Calculated properties

At the DFT-PBEsol level, SrPd$_{3}$Zn$_{2}$ [P6/mmm, No. 191] shows an e-ph-limited resistivity at 300 K, minimised over current direction of 3.43 uOhm cm, a ratio of the largest to the smallest principal resistivity of 4.91, an electron-phonon resistivity at 77 K in the Ziman approximation of 1.35 uOhm cm, a phonon-limited temperature coefficient of resistivity α (300 K) of 0.352 % per K, a Drude transport lifetime τ$_{tr}$ at T = 300 K of 25.6 fs and a ħω_p (PBEsol) of 5.11 eV.

According to DFT-HSE06, AgMgInI6 [R3] has a theoretical direct band gap of 2.28 eV.